Simulation summary

| Compound | Symmetry | Theory | Density [g/cm³] | Energy above competing phases [meV/atom] | Cohesive energy [eV/atom] |
|---|---|---|---|---|---|
| LaNbS4 | #15 | r2SCAN+rVV10 | 4.28 | 89 | 5.50 |